DFT results

HfWFe4 [#216] was studied in r2SCAN, where its formation energy per atom equals 0.01 eV atom⁻¹.
CaCo5P3 [Cmcm] was studied in r2SCAN, where its formation energy per atom equals -0.62 eV atom⁻¹.
CsGd2CuS4 [#63] was studied in r²SCAN+rVV10, where its formation energy per atom equals -1.90 eV atom⁻¹.
Within r2SCAN, KBrF2 [#166] is found to have a formation energy per atom of -1.87 eV atom⁻¹.
Within r2SCAN, Sr6Zn2Sn [Immm] is found to have a formation energy per atom of -0.29 eV atom⁻¹.
K2Li12Te7 [#147] was studied in r2SCAN, where its formation energy per atom equals -1.19 eV atom⁻¹.
Mg8Ga3 [#2] was studied in r2SCAN, where its formation energy per atom equals -0.13 eV atom⁻¹.
CaPtAu3 [#63] was studied in r2SCAN, where its formation energy per atom equals -0.52 eV atom⁻¹.
Within r2SCAN, CuInTiSe3 [#63] is found to have a formation energy per atom of -0.79 eV atom⁻¹.
Within r2SCAN, KCuPdO2 [Imma] is found to have a formation energy per atom of -0.89 eV atom⁻¹.
Fr2AgPS4 [P-1] was studied in r²SCAN+rVV10, where its formation energy per atom equals -0.89 eV atom⁻¹.
Rb4GeSe4 [#137] was studied in r²SCAN+rVV10, where its formation energy per atom equals -1.17 eV atom⁻¹.
Within r²SCAN+rVV10, Mn2IrS6 [#2] is found to have a formation energy per atom of -0.65 eV atom⁻¹.
Within r2SCAN, Ag6Zn5Al [Cmmm] is found to have a formation energy per atom of -0.03 eV atom⁻¹.
Within r²SCAN+U+rVV10, RbMnBr4 [#15] is found to have a formation energy per atom of -1.25 eV atom⁻¹.
Within r²SCAN+rVV10, NaCaSb [#189] is found to have a formation energy per atom of -0.96 eV atom⁻¹.
IrAuZn2 [#139] was studied in r2SCAN, where its formation energy per atom equals -0.21 eV atom⁻¹.
CaMnTa2N4 [#63] was studied in r2SCAN, where its formation energy per atom equals -1.14 eV atom⁻¹.
BaSrB2O5 [#14] was studied in r2SCAN, where its formation energy per atom equals -3.01 eV atom⁻¹.
Na3Ca2SbS6 [#12] was studied in r2SCAN, where its formation energy per atom equals -1.43 eV atom⁻¹.
Within r²SCAN+rVV10, Ba3Sr2Ir [#15] is found to have a formation energy per atom of -0.10 eV atom⁻¹.
Within r2SCAN, Ca4Ti3SnSi4O20 [#2] is found to have a formation energy per atom of -3.18 eV atom⁻¹.
Ca7SCl12 [#148] was studied in r²SCAN+rVV10, where its formation energy per atom equals -2.73 eV atom⁻¹.
Within r2SCAN, Sr3Zn8 [#71] is found to have a formation energy per atom of -0.24 eV atom⁻¹.